Calculated properties

According to r2SCAN+rVV10 with HSE06 band edges, the PtSSe/Mo$_{0.75}$W$_{0.25}$Te$_2$ vdW heterojunction has a conduction band offset (top layer relative to the bottom layer) of -0.203 eV.
At the r2SCAN+rVV10 level, LaRh (010) on top of NaHF$_2$ (01$\bar{1}$2) shows a closest atomic contact across the interface of 2.60 angstrom and an interface dipole Δ of 1.01 eV.
According to dielectric-dependent PBE0, a-SiZrO$_4$ deposited on GaSb (remark: a learned potential made the glass; this method failed its lab check) has a computed energy gap of the insulator of 7.309 eV.
According to r²SCAN, an interfacial B_Ge or B_Si defect in the Si$_{0.75}$Ge$_{0.25}$/Si(110) heterostructure (1.19×10¹⁴ atoms/cm²) (remark: the alloy is an ordered stand-in) has a ΔE (substituting for Ge in bulk Si$_{0.75}$Ge$_{0.25}$, relative to the main interface site) of -0.03 eV and a ΔE (substituting for Si in bulk Si$_{0.75}$Ge$_{0.25}$, relative to the main interface site) of -0.01 eV.
At the r²SCAN level, Sn in place of Si at the interface of CoSi2(001) on Si(001), sevenfold (1.69×10¹⁴ per cm²) (remark: the contact is strongly strained; a lone dopant may differ; an idealized interface; this method failed its lab check) shows an E(impurity at interface) − E(impurity in bulk Si) of -0.11 eV, an interface segregation energy with respect to a bulk-like site in CoSi$_2$ of -0.99 eV and a partitioning energy (bulk CoSi$_2$ minus bulk Si) of 0.88 eV.
At the r2SCAN+rVV10 with HSE06 band edges level, P63/mmc RhTe(10-10) on Pm-3m SrTiO3(110) (remark: this method failed a lab check: a barrier's change between two metals on one substrate) shows an n-type SBH of 1.56 eV and a p-type SBH of 1.77 eV.
At the HSE06 with spin–orbit coupling level, the interface of In$_{0.6875}$Al$_{0.3125}$P with In$_{0.25}$Ga$_{0.75}$As, pseudomorphic on GaAs(001) shows a conduction band offset (second layer relative to the first layer) of -0.536 eV, a valence band offset (first layer relative to the second layer) of -0.651 eV, a computed bandgap of the first layer of 2.137 eV and a computed bandgap of the second layer of 0.950 eV.
According to r²SCAN, a Cr gate electrode on a-HfO$_2$ (remark: a learned potential made the glass; this method failed a lab check: effective work function on HfO₂) has a gate electrode EWF of 3.878 eV.
According to r2SCAN with hybrid band edges, a-La$_{0.7}$Lu$_{0.3}$O$_{1.09}$N$_{0.27}$ deposited on 4H-SiC (remark: a learned potential made the glass) has a hole tunneling barrier of 0.497 eV.
At the r²SCAN level, ZrGe$_2$ deposited on β-Ga$_2$O$_3$ ($\bar{2}$01) shows an interfacial energy of -2.07 J m-2.
According to r2SCAN+rVV10 with HSE06 band edges, AlB2-type YSi$_2$ (10$\bar{1}$0) deposited on CaF$_2$ (111) (remark: this method failed a lab check: a barrier's change between two metals on one substrate) has an n-type SBH of 3.26 eV and a p-type SBH of 6.23 eV.
At the r2SCAN+rVV10 level, BaF$_2$ (111) on top of Mo$_2$N (100) (remark: this method missed its lab check) shows an out-of-plane high-frequency dielectric constant of the film of 2.30.